Computed values

MnCaF6 in R-3 by r²SCAN (remark: the magnetic order is undecided) → net magnetic moment μ 0.38 μB per atom